[r2SCAN] LiTlCu2O4 (space group P42/mmc): ρ_calc = 7.65 g/cm^3, formation energy with respect to competing phases = 107 meV per atom, atomization energy per atom = 3.76 eV per atom, total DOS at the Fermi energy = 0.23 per eV per atom
[r2SCAN+rVV10] 1T-tantalum carbosulfide: formation energy = -1.08 eV per atom
[PBE] Ni2AlSi (space group P21): bulk elastic modulus = 171 GPa
[r2SCAN+rVV10] FeCrF6 (space group P42nm): net spin moment = 0.25 Bohr magnetons per atom
[r2SCAN+U] HgCr2F6 (space group Fd-3m): net spin moment = 0.00 Bohr magnetons per atom
[r2SCAN] Si2(CN2)N2 (space group Aea2): formation energy = -0.77 eV per atom
[r2SCAN] CuCoO2 delafossite: computed direct band gap = 1.56 eV
[r2SCAN+rVV10] MnNi4Ge (space group C2/m): ρ_calc = 8.93 g/cm^3, atomization energy per atom = 4.73 eV per atom, total DOS at the Fermi energy = 0.569 per eV per atom
[PBE] Mn3AlC (space group Pm-3m): largest atomic magnetic moment = 1.16 Bohr magnetons, μ0M = 0.82 T, Fermi-level spin polarization magnitude = 42 %, energy of the lowest non-ferromagnetic order relative to the ferromagnetic state = 10 meV per magnetic atom [measured: ordered moment = 1.25 μB (perovskite type, for Mn), saturation moment per atom = 0.756 μB]
[PBE] Nb3PtB4 (space group Pmmm), spin-paired calculation: ρ_calc = 9.59 g/cm^3, atomization energy per atom = 7.16 eV per atom, total DOS at the Fermi energy = 0.45 per eV per atom
[r2SCAN] Cu2ZnGeS4 (space group P-42c): net spin moment = 0.00 Bohr magnetons per atom
[r2SCAN+rVV10] Sr11Os4O24 (space group I41/a): ρ_calc = 6.48 g/cm^3, formation energy with respect to competing phases = -30 meV per atom, atomization energy per atom = 5.64 eV per atom
[r2SCAN] Lu3Pt2AuIn3 (space group P-62m), spin-paired calculation: bulk elastic modulus = 111 GPa
[r2SCAN] Sc3Fe4AlGe (space group I212121) (remark: the magnetic order is undecided): largest atomic magnetic moment = 2.49 Bohr magnetons, μ0M = 0.00 T, Fermi-level spin polarization magnitude = 0.0 %, energy of the lowest non-ferromagnetic order relative to the ferromagnetic state = -1 meV per magnetic atom
[PBE] Ag2MgF4 (space group Pbam): formation energy = -2.04 eV per atom
[HSE06] Cs2HgSn (space group P1): computed energy gap = 0.78 eV